Calculated properties

- Be4ZnSe5 in I-4m2: r2SCAN0 computed smallest direct gap 4.522 eV
- CdGeN2 in I-42d, +1.6% biaxial strain in the (001) plane: HSE06 hybrid DFT computed smallest direct gap 1.955 eV
- ZnCdGeSe4 in I-4: DSH computed smallest direct gap 2.942 eV
- CuInBr4 in I-4: r2SCAN meta-GGA computed smallest direct gap 1.462 eV
- Na3MoO3F3 in R3, under biaxial strain of -4.5% in the (0001) plane, other dimensions fixed: HSE06 hybrid DFT computed smallest direct gap 5.898 eV
- BiSbO3 in Pna21, -3% uniaxial strain along [100]: HSE06 hybrid DFT computed smallest direct gap 3.464 eV
- CdCN2 in R-3m, +3.6% shear deformation between [11-20] and [1-100]: HSE06 hybrid DFT computed smallest direct gap 3.634 eV, energy relative to the unstrained cell 1.582 meV/atom, shear stress 1.056 GPa
- NaPS3 in Immm: DFT-LDA computed smallest direct gap 1.217 eV
- AgPO3 in C2/m: HISS+SOC computed smallest direct gap 2.669 eV, hole mass (harmonic mean over directions) 1.004 m_e
- Ruddlesden–Popper Ba3Hf2S7 in I4/mmm: revTPSS computed smallest direct gap 1.065 eV
- B2PSb in R3m: LAK computed smallest direct gap 1.446 eV
- YPb2SbO6 in C2/m: MGGAC computed smallest direct gap 2.835 eV